Simulation summary

Calculations on butanethiol adsorbed on Ru (0001), bare (in-plane cell area 1.01 nm², pressure of the gas 10 Pa) with transition-state theory on r²SCAN+rVV10 yield a log10 of the equilibrium fractional coverage by the intact molecule, ignoring reactions (250 °C) of 0.0.

Calculations on MoCl5 adsorbed on a full inhibitor layer of phenol (bound by phenol → C6H5O* + ½ H2; 2.6 per nm²), less one molecule per cell, on bare Mo(110) (1.54 nm² cell, gas at 10 Pa) with transition-state theory on rev-vdW-DF2//r²SCAN+rVV10 (remark: not checked against measurements; with estimated vibrations) yield a log10 of the equilibrium fractional coverage by the intact molecule, ignoring reactions (400 °C) of 0.0.

With transition-state theory on ωB97M-V//r²SCAN+rVV10, we obtain for tricarbonyl(trimethylenemethane)ruthenium adsorbed on dried amorphous SiO2 surface exposing strained Si sites (free OH density 1.4 nm⁻²) (in-plane cell area 1.45 nm², pressure of the gas 10 Pa) (remark: not checked against measurements; one patch of a glass that a learned potential made; the slab has a lower form) a log10 of the equilibrium fractional coverage by the intact molecule, ignoring reactions (250 °C) of -7.4.

With transition-state theory on r²SCAN+rVV10, we obtain for H2 adsorbed on W (110), bare (in-plane cell area 1.13 nm², pressure of the gas 10 Pa) (remark: the adsorbed molecule has a nearly broken bond) a log10 of the equilibrium fractional coverage by the intact molecule, ignoring reactions (250 °C) of -4.5.

Calculations on MoCl5 adsorbed on a full inhibitor layer of benzenethiol (bound by PhSH + NH2* → C6H5S* + NH3; 3.4 per nm²) on amorphous Si3N4 with 4.3 NH2 and 4.3 NH per 100 Å² of surface (in-plane cell area 1.16 nm², pressure of the gas 10 Pa) with transition-state theory on r²SCAN+rVV10 (remark: not checked against measurements; one patch of a glass that a learned potential made; the slab has a lower form; with estimated vibrations) yield a log10 of the equilibrium fractional coverage by the intact molecule, ignoring reactions (400 °C) of -9.2.

With transition-state theory on optB88-vdW//r²SCAN+rVV10, we obtain for dicarbonyl(methylcyclopentadienyl)(nitrosyl)molybdenum adsorbed on a full inhibitor layer of bis(dimethylamino)dimethylsilane (bound by SiMe2(NMe2)2 + H* → SiC4H12N* + C2H7N; 1.8 per nm²), less one molecule per cell, on non-crystalline Al2O3 with 7.2 surface OH groups per square nanometer (in-plane cell area 1.11 nm², pressure of the gas 10 Pa) (remark: not checked against measurements; one patch of a glass that a learned potential made; the slab has a lower form; with estimated vibrations) a log10 of the equilibrium fractional coverage by the intact molecule, ignoring reactions (250 °C) of -3.9.

Calculations on tetrakis(dimethylamido)hafnium adsorbed on a full inhibitor layer of HCOOH (bound by HCOOH → CHO2* + ½ H2; 6.7 per nm²), less one molecule per cell, on Cu (111), bare (in-plane cell area 1.48 nm², pressure of the gas 10 Pa) with transition-state theory on optB88-vdW//r²SCAN+rVV10 (remark: not checked against measurements; the inhibitors move aside, over an unknown barrier; with estimated vibrations) yield a log10 of the equilibrium fractional coverage by the intact molecule, ignoring reactions (250 °C) of -2.1.

Calculations on HfI4 adsorbed on non-crystalline HfO2 with 6.7 surface OH groups per square nanometer (in-plane cell area 1.19 nm², pressure of the gas 10 Pa) with transition-state theory on optB88-vdW//r²SCAN+rVV10 (remark: not checked against measurements; one patch of a glass that a learned potential made) yield a log10 of the equilibrium fractional coverage by the intact molecule, ignoring reactions (250 °C) of 0.0.

With transition-state theory on r²SCAN+rVV10, we obtain for bis(tert-butylimido)bis(dimethylamido)molybdenum adsorbed on a full inhibitor layer of 3-hexyne (bound by hexyne → C6H9* + ½ H2; 2.8 per nm²) on TiN (100), bare (in-plane cell area 1.78 nm², pressure of the gas 10 Pa) (remark: not checked against measurements; its electronic state is in doubt; with estimated vibrations) a log10 of the equilibrium fractional coverage by the intact molecule, ignoring reactions (250 °C) of -9.2.

Calculations on HfCl4 adsorbed on a full inhibitor layer of acetylacetone (enol) (bound by Hacac + OH* → C5H7O2* + H2O; 3.1 per nm²) on non-crystalline Ta2O5 with 4.7 surface OH groups per square nanometer (in-plane cell area 1.27 nm², pressure of the gas 10 Pa) with transition-state theory on rev-vdW-DF2//r²SCAN+rVV10 (remark: not checked against measurements; one patch of a glass that a learned potential made; the slab has a lower form; with estimated vibrations) yield a log10 of the equilibrium fractional coverage by the intact molecule, ignoring reactions (250 °C) of -0.1.